{"formula": "MnV2O4", "sg": "I41/a", "case": "(110) surface, ending in half a plane of Mn over 2 O", "xc": "r2SCAN+U", "filled surface states above valence top [eV]": 0.30, "tensile surface stress averaged over directions [N/m]": 0.7}
{"formula": "orthorhombic BeSiN2", "sg": "Pna21", "case": "(100) surface, ending in BeSiN2 over BeSiN2, from the bulk band edges", "xc": "hybrid DFT (HSE06)", "ionization potential [eV]": 7.37}
{"formula": "CaGa2O4(100) slab", "sg": "Pna21, No. 33", "case": "top layer O (out of 3 O), then 2 O (out of 3 O) and CaO", "xc": "DFT (r2SCAN)", "outer atoms move out from slab middle (O) [Å]": -1.05}
{"formula": "BaCaZn2Ge2(0001) slab", "sg": "P-3m1, No. 164", "case": "top layer half a layer of Ba, then Ge", "xc": "DFT (r2SCAN)", "outer atoms move out from slab middle (Ba) [Å]": -0.36}
{"formula": "Bi2CoO3(SO4)", "sg": "Pbcm, No. 57", "case": "(010) surface, top layer half a layer of O, then Co, from the bulk band edges", "xc": "r2SCAN+U+rVV10", "electron affinity [eV]": 3.75}
{"formula": "ScTaO4", "sg": "Pnc2, No. 30", "case": "Ti dopant on a Ta site", "xc": "hybrid DFT (HSE06)", "transition level above valence band (-1/-2) [eV]": 4.47, "transition level below conduction band (-1/-2) [eV]": 0.77}
{"formula": "Ag2Mo2O7", "sg": "P-1", "case": "Mo vacancy, site 2i at 0.33 0.32 0.75", "xc": "hybrid DFT (HSE06)", "transition level above valence band (-5/-6) [eV]": 2.78, "transition level below conduction band (-5/-6) [eV]": 0.30}
{"formula": "Cd2ZnTe3(010) slab", "sg": "Cc, No. 9", "case": "top layer CdZnTe2, then Te", "xc": "r2SCAN+rVV10", "tensile surface stress averaged over directions [N/m]": 0.3}